| Formula | Functional | Remark | Work of separation per unit area [J/m2] |
|---|---|---|---|
| AlNbO4(20-1) covered by Ni2In3(0001) | r2SCAN+rVV10 | this method failed a lab check: work of separation | 0.533 |